First-principles data

Within B2GP-PLYP-D3(BJ)//ωB97X-D3(BJ), Al(OH)2 → Al(OH) + OH (gas phase) (remark: not checked against measurements) is found to have a bond strength (BDE, 0 K) of 3.39 eV.
Within B2GP-PLYP-D3(BJ)//ωB97X-D3(BJ), the gas-phase dissociation MoCp(OH) → Mo(OH) + Cp (remark: not checked against measurements) is found to have a bond strength (BDE, 0 K) of 4.36 eV.
the unimolecular decomposition of ReOCl(g) to ReCl(g) and O(g) was studied in r²SCAN-D4//ωB97X-D3(BJ) (remark: not checked against measurements; a ground state's spin is unsure), where its bond strength (BDE, 0 K) equals 7.13 eV.
the gas-phase dissociation ZnEt(vinyl) → Zn(vinyl) + C2H5 was studied in ωB97M-V//ωB97X-D3(BJ) (remark: not checked against measurements), where its bond strength (BDE, 0 K) equals 2.91 eV.
the gas-phase dissociation CFI2 → CI2 + F was studied in B2GP-PLYP-D3(BJ)//ωB97X-D3(BJ) (remark: not checked against measurements), where its bond strength (BDE, 0 K) equals 4.28 eV.
Within r²SCAN-D4//ωB97X-D3(BJ), the unimolecular decomposition of SiHFClBr(g) to SiHClBr(g) and F(g) (remark: not checked against measurements) is found to have a bond strength (BDE, 0 K) of 6.40 eV.
the unimolecular decomposition of ReF6(g) to ReF5(g) and F(g) was studied in CCSD(T)//ωB97X-D3(BJ) (remark: not checked against measurements; some of this molecule's thresholds have a large triples correction), where its bond strength (BDE, 0 K) equals 3.87 eV.
Within CCSD(T)//ωB97X-D3(BJ), the gas-phase dissociation SCl3 → SCl2 + Cl (remark: not checked against measurements) is found to have a bond strength (BDE, 0 K) of 0.60 eV.
Ti(SiCl3)Cl3 → TiCl3 + SiCl3 (gas phase) was studied in ωB97M-V//ωB97X-D3(BJ) (remark: not checked against measurements), where its bond strength (BDE, 0 K) equals 1.65 eV.
Within PBE0-D3(BJ)//ωB97X-D3(BJ), the unimolecular decomposition of TaO2F(g) to TaO2(g) and F(g) (remark: not checked against measurements) is found to have a bond strength (BDE, 0 K) of 5.82 eV.
Within B2GP-PLYP-D3(BJ)//ωB97X-D3(BJ), the gas-phase dissociation S(OH)(OEt) → S(OH) + OEt (remark: not checked against measurements; a structure keeps a stray imaginary mode) is found to have a bond strength (BDE, 0 K) of 2.68 eV.
the gas-phase dissociation Ir(EtCp) → Ir + EtCp was studied in ωB97M-V//ωB97X-D3(BJ) (remark: not checked against measurements; includes a large, rough spin-orbit shift), where its bond strength (BDE, 0 K) equals 2.90 eV.